- a single Cu adatom on Mo(110) with W in a quarter of its top layer: r2SCAN+rVV10 (remark: this method missed its lab check on metal adatoms; the added element's arrangement is assumed) atomic adsorption energy with respect to the isolated atom (negative means binding) -3.823 eV
- single Ir adatom on the Cu(110) surface: PBEsol (remark: the same calculation in r2SCAN+rVV10 missed its lab check on metal adatoms; the adatom is metastable, as it's lower once it enters or rearranges the surface) atomic adsorption energy with respect to the isolated atom (negative means binding) -6.329 eV
- Cu/Ru(0001) (single adatom, 1.5% biaxial compression): PBEsol (remark: the same calculation in r2SCAN+rVV10 missed its lab check on metal adatoms) atomic adsorption energy with respect to the isolated atom (negative means binding) -3.591 eV
- a single Ru adatom on W(110) with Ni in a quarter of its top layer: RPBE (remark: the same calculation in r2SCAN+rVV10 missed its lab check on metal adatoms; the added element's arrangement is assumed) atomic adsorption energy with respect to the isolated atom (negative means binding) -6.149 eV
- single Ti adatom on the Ta(110) surface: RPBE (remark: the same calculation in r2SCAN+rVV10 missed its lab check on metal adatoms; functionals disagree on its spin) atomic adsorption energy with respect to the isolated atom (negative means binding) -4.456 eV